* an adlayer of atomic F on Al-terminated Ni2Al3(10-11), 1.21 nm² cell: r²SCAN+rVV10//rev-vdW-DF2 (remark: not checked against measurements; the surface itself rearranges; may be far too high, as forms that rebuild the surface were set aside) E_f per adsorbate at 19.0 nm⁻² (average, referenced to F2(g)) -4.66 eV, E_f per adsorbate at 19.9 nm⁻² (average, referenced to F2(g)) -4.61 eV
* an adlayer of atomic B on Rh(100), 1.16 nm² cell: rev-vdW-DF2 (remark: the surface itself rearranges; may be far too high, as forms that rebuild the surface were set aside) adlayer formation energy per adsorbate at 23.2/nm², with gaseous BH3 and H2 as reference states -1.53 eV